Simulation summary

## H$_{3}$O⁺-promoted hydrolysis of the Si–N bond of the Si3N4 model cluster Si(NH$_{2}$)F$_{2}$-NHSiH$_{3}$ in water, 3 extra explicit H2O, [etchant] = 1 M, associative pathway
ωB97M-V/C-PCM//B3LYP-D4 results
remark: this method missed its lab check
Gibbs free energy of the reactant complex relative to the separated reactants at 25 °C: 25.3 kJ/mol
activation free energy from the separated reactants to the first transition state (Si–O bond formation) at 25 °C: 34.5 kJ/mol
Gibbs free energy at 25 °C of adduct intermediate Int1 referenced to the infinitely separated reactants: -8.7 kJ/mol
second-intermediate free energy referenced to the free reactants (adduct, 25 °C): -1.2 kJ/mol
Gibbs free energy change at 25 °C from the separated reactants to the third transition state (2 H transfers): 2.8 kJ/mol
G(INT3, adduct) − G(separated reactants) at 25 °C: -40.8 kJ/mol